DFT results

When anatase TiO2 co-doped with 1 Be on Ti and 2 F on O sites per 16 formula units (lowest arrangement found, stress-free, space group P1, the ideal anatase cell's axes a ≤ b, single domain at 0 K and fixed strain) is calculated with LDA (remark: the same calculation in r2SCAN+rVV10 missed its lab check; the cell is polar, so this may be a frozen ferroelectric's response), the mean static permittivity is 40.0, the static permittivity along a is 45.6, the static permittivity along b is 49.4 and the static permittivity along c is 24.8. When HfO2 (Pca2₁) doped with Sn at 6.25% of the cation sublattice ((001) film at +2% biaxial strain, one quasi-random Hf30Sn2O64 cell) is calculated with PBEsol (remark: not checked against measurements), the mean static permittivity (at fixed strain) is 24.8, the static permittivity normal to the film (at fixed strain) is 25.3, the mean optical permittivity is 5.12, the static permittivity along the long axis a (at fixed strain) is 20.6, the static permittivity along b (at fixed strain) is 28.5 and the static permittivity along the polar axis c (at fixed strain) is 25.3. When monoclinic P21/c HfO2 with 12.5% cation-site Y doping and 3.12% of O sites vacant for charge compensation (stress-free, one quasi-random Hf28Y4O62 cell) is calculated with LDA, the mean static permittivity (at fixed strain) is 17.2, the lowest principal static permittivity (at fixed strain) is 14.8, the middle principal static permittivity (at fixed strain) is 17.5 and the highest principal static permittivity (at fixed strain) is 19.2. When HfO2 (monoclinic, P21/c) (clamped to the polar phase's (001) plane at +3% biaxial strain, in its own lowest orientation) is calculated with r2SCAN+rVV10 (remark: not checked against measurements), the mean static permittivity (at fixed strain) is 17.7, the static permittivity normal to the film (at fixed strain, with its long axis in the film's plane and its twofold axis in the film's plane) is 19.7, the mean optical permittivity is 4.56, the lowest principal static permittivity (at fixed strain) is 15.0, the middle principal static permittivity (at fixed strain) is 18.3 and the highest principal static permittivity (at fixed strain) is 19.8. When P42/nmc tetragonal Hf0.5Zr0.5O2 containing 3.12% scandium and 3.12% phosphorus on the metal sites (stress-free, one quasi-random Hf15Zr15ScPO64 cell) is calculated with r2SCAN (remark: the same calculation in r2SCAN+rVV10 missed its lab check; functionals disagree widely), the mean static permittivity (at fixed strain) is 95.1, the lowest principal static permittivity (at fixed strain) is 21.1, the middle principal static permittivity (at fixed strain) is 81.8 and the highest principal static permittivity (at fixed strain) is 182.3. When monoclinic (P21/c) ZrO2 with Ca on 3.12% of the cation sites and compensating vacancies on 1.56% of the O sites (clamped to the polar phase's (001) plane at +2% biaxial strain, in its own lowest orientation, one quasi-random Zr31CaO63 cell) is calculated with r2SCAN+rVV10 (remark: not checked against measurements), the mean static permittivity (at fixed strain) is 19.4, the static permittivity normal to the film (at fixed strain, with its long axis in the film's plane and its twofold axis in the film's plane) is 21.7, the mean optical permittivity is 4.79, the lowest principal static permittivity (at fixed strain) is 16.4, the middle principal static permittivity (at fixed strain) is 19.9 and the highest principal static permittivity (at fixed strain) is 21.8. When tetragonal (P42/nmc) Hf0.5Zr0.5O2 doped with Sn on 6.25% of the cation sites, plus uncompensated vacancies on 1.56% of the O sites (stress-free, one quasi-random Hf15Zr15Sn2O63 cell) is calculated with r2SCAN (remark: the same calculation in r2SCAN+rVV10 missed its lab check; the tetragonal cell is distorted, and is tetragonal only on average), the mean static permittivity (at fixed strain) is 54.1, the lowest principal static permittivity (at fixed strain) is 18.8, the middle principal static permittivity (at fixed strain) is 57.7 and the highest principal static permittivity (at fixed strain) is 85.8. When Ga-doped tetragonal (P42/nmc) ZrO2 with Ga on 6.25% of cation sites and compensating vacancies on 1.56% of O sites (clamped to the polar phase's (001) plane at 0% biaxial strain, in its own lowest orientation, one quasi-random Zr30Ga2O63 cell) is calculated with r2SCAN+rVV10 (remark: this method missed its lab check), the mean static permittivity (at fixed strain) is 42.8, the static permittivity normal to the film (at fixed strain, with its fourfold axis in the film's plane) is 55.4, the lowest principal static permittivity (at fixed strain) is 18.6, the middle principal static permittivity (at fixed strain) is 54.1 and the highest principal static permittivity (at fixed strain) is 55.8. We ran PBEsol on anatase TiO2 with 1 Zn for Ti and 2 Ta for Ti in 8 formula units (lowest arrangement found, stress-free, space group Cm, the ideal anatase cell's axes a ≤ b, single domain at 0 K and fixed strain) (remark: the same calculation in r2SCAN+rVV10 missed its lab check; the cell is polar, so this may be a frozen ferroelectric's response) and found that its mean static permittivity is 67.6, its static permittivity along a is 103, its static permittivity along b is 76.3 and its static permittivity along c is 23.5. We ran LDA on magnesium-doped TiO2 in the rutile phase (1 Mg replacing Ti, 1 Mg interstitial, 8-f.u. cell) (lowest arrangement found, stress-free, space group P1, the ideal rutile cell's axes a ≤ b, single domain at 0 K and fixed strain) (remark: the same calculation in r2SCAN+rVV10 missed its lab check; undoped rutile TiO2 comes out much too soft) and found that its mean static permittivity is 35.2, its static permittivity along a is 26.5, its static permittivity along b is 27.1 and its static permittivity along c is 51.9. We ran PBEsol on tetragonal (P42/nmc) Hf0.5Zr0.5O2 with Ti on 6.25% of the cation sites (clamped to the polar phase's (001) plane at -3% biaxial strain, in its own lowest orientation, one quasi-random Hf15Zr15Ti2O64 cell) (remark: the same calculation in r2SCAN+rVV10 missed its lab check; the tetragonal cell is distorted, and is tetragonal only on average) and found that its mean static permittivity (at fixed strain) is 43.0, its static permittivity normal to the film (at fixed strain, with its fourfold axis along the film's normal) is 19.2, its lowest principal static permittivity (at fixed strain) is 19.0, its middle principal static permittivity (at fixed strain) is 48.7 and its highest principal static permittivity (at fixed strain) is 61.3. When tetragonal (P42/nmc) ZrO2 with N on 3.12% of the anion sites and compensating vacancies on 1.56% of the O sites (clamped to the polar phase's (111) plane at +2% biaxial strain, in its own lowest orientation, Zr32O61N2 cell) is calculated with r2SCAN (remark: the same calculation in r2SCAN+rVV10 missed its lab check; the tetragonal cell is distorted, and is tetragonal only on average; functionals disagree widely), the mean static permittivity (at fixed strain) is 33.4, the static permittivity normal to the film (at fixed strain, with its fourfold axis at about 55° to the film's normal) is 29.1, the lowest principal static permittivity (at fixed strain) is 19.7, the middle principal static permittivity (at fixed strain) is 34.8 and the highest principal static permittivity (at fixed strain) is 45.7.